Simulation summary

Formula  Case  Functional  Remark  Result
reaction Co(iPr-amd)2* + H* → Co(iPr-amd)* + HiPr-amd* on Co/Si-terminated CoSi(100)  HiPr-amd: N,N'-diisopropylacetamidine, iPr-amd: N,N'-diisopropylacetamidinate  rev-vdW-DF2  close to its periodic image, so may depend on the cell's size; the barrier may be far too high, as the path may not begin at the reactant's lowest pose  Co-N bond length in the transition state (breaking bond) 2.14 Å; transition-state N–H distance for the bond being formed 1.37 Å; transition-state imaginary-mode wavenumber with immobile slab atoms, sign dropped 651 cm^-1; net atomic Bader charges summed over the adsorbate in the transition state -0.92 e; zero-point energy correction to the forward activation energy -0.05 eV
the reaction Co(CH3CH(CH3)NCHCHNC(CH3)CH3)* → Co* + CH3CH(CH3)NCHCHNC(CH3)CH3* on Al/Co-terminated CoAl(110)  -  rev-vdW-DF2  the saddle has no imaginary mode on a rigid slab; the program warned about an electronic state  Co-N bond length in the transition state (breaking bond) 2.67 Å; net atomic Bader charges summed over the adsorbate in the transition state -1.71 e; zero-point energy correction to the forward activation energy -0.05 eV